Task: estimate the LAK on r2SCAN geometries result for an O atom (bonded to 3 Ga; 2.50 Å from the defect) at an O vacancy holding one H (charge +1; as H on metal; the missing O was bonded to 3 Ga; nearest metals Ga at 1.7 Å, Ga at 1.8 Å, Ga at 2.4 Å, Ga at 3.0 Å and Ga at 3.1 Å) in amorphous Ga2O3 (remark: such values missed their lab check; a learned potential made the glass; includes a lasting rearrangement of the glass).
Answer: quadrupole coupling C_Q of ¹⁷O 3.59 MHz

Task: estimate the rev-vdW-DF2//r2SCAN+rVV10 result for tetrakis(dimethylamido)hafnium adsorbed on a full inhibitor layer of (dimethylamino)trimethylsilane (bound by SiMe3(NMe2) + H* → SiC3H9* + C2H7N; 2.5 per nm²), less one molecule per cell, on amorphous HfO2 surface with an OH density of 6.7 nm⁻² (1.19 nm² supercell) (remark: not checked against measurements; one patch of a glass that a learned potential made).
Answer: molecular adsorption energy (negative if bound) -0.90 eV

Task: estimate the B2GP-PLYP-D3(BJ)//ωB97X-D3(BJ) result for gaseous FeOCl (name: chlorooxoiron) (remark: not checked against measurements; the double hybrid and the other functionals disagree; a ground state's spin is unsure; spin-contaminated).
Answer: adiabatic ionization energy 11.28 eV

Q: What does TASK on r2SCAN geometries give for P63mc 4H-SiC with 1.56% substitution of C by N (7.6×10²⁰ cm⁻³) (periodically repeated neutral dopants, k site coordinated by 4 Si, r2SCAN lattice constants of the pristine host, site symmetry 3m, no SOC) (remark: not checked against measurements; another form is close in energy, and other methods may prefer it)?
A: The shift on doping of the lowest level into which the conduction band edge splits is -0.262 eV, the spectral weight of the lowest level into which the conduction band edge splits is 29 %, the shift on doping of the second-lowest level into which the conduction band edge splits is -0.017 eV and the spectral weight of the second-lowest level into which the conduction band edge splits is 66 %.